trigonal In2AlP3 [P3m1, no. 156] by DFT-HSE06 => calculated energy gap 2.05 eV
monoclinic Ti3VCr2N6 [C2/m, no. 12] by DFT-HSE06 => calculated energy gap 0.00 eV
La3CuGe3 [Imm2], -3% biaxial strain in the (001) plane by HISS => calculated energy gap 0.00 eV
rhombohedral SnSb2Te4 [R-3m, no. 166], (0001) biaxial strain, ε = -1.2% by DFT-HSE06 => calculated energy gap 0.58 eV